Compound & Symmetry & Functional & Remark & Result \\
\hline
La₃NiPt & P2₁/m & DFT-r2SCAN & - & elastic constant (C11) 63.6 GPa; elastic constant (C12) 37.3 GPa; elastic constant (C13) 33.3 GPa; elastic constant (C22) 80.6 GPa; elastic constant (C23) 40.1 GPa; elastic constant (C33) 44.6 GPa \\
Ni5GaAl2 & Cmmm & DFT-r2SCAN & - & elastic constant (C11) 236 GPa; elastic constant (C12) 163 GPa; elastic constant (C13) 166 GPa; elastic constant (C22) 277 GPa; elastic constant (C23) 125 GPa; elastic constant (C33) 281 GPa \\
scheelite lutetium orthoniobate & I4₁/a & DFT-r2SCAN & elastically unstable & elastic constant (C11) 292 GPa; elastic constant (C12) 132 GPa; elastic constant (C13) 76.6 GPa; elastic constant (C33) 239 GPa; elastic constant (C44) 38.4 GPa; elastic constant (C66) 0.4 GPa \\
SnSi2S6 & C2/c & DFT-r2SCAN & - & elastic constant (C11) 50.7 GPa; elastic constant (C12) 18.9 GPa; elastic constant (C13) 15.3 GPa; elastic constant (C22) 35.4 GPa; elastic constant (C23) 18.9 GPa; elastic constant (C33) 44.7 GPa \\
CrGaMn₂ & Fm-3m & DFT-r2SCAN & - & elastic constant (C11) 121 GPa; elastic constant (C12) 79.9 GPa; elastic constant (C44) 91.2 GPa \\
Sr3Y3ScSe8 & R-3m & r2SCAN+rVV10 & - & elastic constant (C11) 105 GPa; elastic constant (C12) 29.0 GPa; elastic constant (C13) 39.8 GPa; elastic constant (C33) 90.6 GPa; elastic constant (C44) 46.6 GPa; elastic constant (C14) -17.6 GPa \\
B2 RuV & Pm-3m & DFT-r2SCAN & - & elastic constant (C11) 376 GPa; elastic constant (C12) 187 GPa; elastic constant (C44) 103 GPa \\
C13H15ClN2O & P21 & r2SCAN+rVV10 & - & elastic constant (C44) 3.5 GPa; elastic constant (C55) 7.3 GPa; elastic constant (C66) 5.0 GPa; elastic constant (C15) 6.5 GPa; elastic constant (C25) -2.5 GPa; elastic constant (C35) 0.7 GPa \\
Ba₂GaGe₃In₄ & P-4m2 & DFT-r2SCAN & - & elastic constant (C11) 59.2 GPa; elastic constant (C12) 57.9 GPa; elastic constant (C13) 27.4 GPa; elastic constant (C33) 77.9 GPa; elastic constant (C44) 22.7 GPa; elastic constant (C66) 18.3 GPa \\
La3RhCu2In3 & P-62m & DFT-r2SCAN & - & elastic constant (C11) 88.2 GPa; elastic constant (C12) 45.4 GPa; elastic constant (C13) 70.2 GPa; elastic constant (C33) 94.4 GPa; elastic constant (C44) 36.6 GPa \\
C₂FeO₆Sr & P-1 & r2SCAN+U & - & elastic constant (C45) 0.6 GPa; elastic constant (C46) -9.7 GPa; elastic constant (C56) -20.1 GPa \\
Mg10AuBi4 & I4/m & r2SCAN+rVV10 & - & elastic constant (C11) 46.5 GPa; elastic constant (C12) 38.1 GPa; elastic constant (C13) 36.4 GPa; elastic constant (C33) 48.1 GPa; elastic constant (C44) 8.7 GPa; elastic constant (C66) 10.3 GPa \\
CePtSn & Pnma & DFT-r2SCAN & - & elastic constant (C11) 141 GPa; elastic constant (C12) 57.0 GPa; elastic constant (C13) 66.9 GPa; elastic constant (C22) 165 GPa; elastic constant (C23) 102 GPa; elastic constant (C33) 157 GPa \\
Fe₄Sb₄Ti₅ & R3m & DFT-r2SCAN & - & elastic constant (C11) 188 GPa; elastic constant (C12) 73.9 GPa; elastic constant (C13) 57.4 GPa; elastic constant (C33) 190 GPa; elastic constant (C44) 67.2 GPa; elastic constant (C14) 4.4 GPa \\
GeS₇Sb₄ & P2₁/m & r2SCAN+rVV10 & - & elastic constant (C44) 9.9 GPa; elastic constant (C55) 14.2 GPa; elastic constant (C66) 28.3 GPa; elastic constant (C15) -0.4 GPa; elastic constant (C25) -0.6 GPa; elastic constant (C35) 0.3 GPa \\
CaCrP4O12 & C2/c & r2SCAN+U & - & elastic constant (C11) 51.0 GPa; elastic constant (C12) 28.1 GPa; elastic constant (C13) 29.6 GPa; elastic constant (C22) 91.3 GPa; elastic constant (C23) 47.9 GPa; elastic constant (C33) 61.5 GPa \\